Calculated properties

crystal & case & functional & remark & reactive adsorption energy from the gas (negative if exothermic) [eV] \\
\hline
OH adsorbed on amorphous SiO2 with 4.1 Si-CH3 per nm² & coverage 0.69 per nm², reacted: its O on 1 Si, CH3 came loose from the slab, and in the surface 1 Si-C bond opened & ωB97M-V//r²SCAN+rVV10 & not checked against measurements; one small patch, and a learned potential made the glass; other products may be lower & -2.37 \\
AlMe3 adsorbed on bare Si(100), with buckled dimers (p(2×2)) & coverage 0.85 per nm², reacted: split into AlC2H6 (on Si) and CH3 (on Si), 1 Al-C bond opened & RPBE-D3//r²SCAN+rVV10 & the same calculation in r2SCAN+rVV10 missed its lab check; counts from the monomer, though the vapour can be largely dimers & -2.40 \\